Calculated properties

With r2SCAN+rVV10, we obtain for the reaction Si-H + H2 → Si-H + H2 of one molecule with one Si-H bond in a-SiCN:H with 21 at.% H (modeled as Si46N32C26H28) (at one 1.47 Å bond picked for a low transition state, with the attacked Si bonded to 1 H, 2 N and 1 C, and the leaving H to 1 Si, with the molecule beside it, before it reacts) (remark: the glass is a bond-switching model) a r(Si_attacked–H_leaving) of 1.47 Å, an internuclear distance r between the target silicon and the molecule's hydrogen atom that attacks it of 2.43 Å, a distance between the molecule's attacking and transferred hydrogen atoms of 0.74 Å and a distance between the leaving H and the transferred H of 2.29 Å.